DFT results

- AlSb/Hg0.1875Zn0.5Mg0.3125S0.1875Te0.8125 on AlSb(110): HSE06+SOC hole barrier from the first layer into the second layer 0.580 eV, calculated band gap of the first layer 1.54 eV, calculated band gap of the second layer 1.47 eV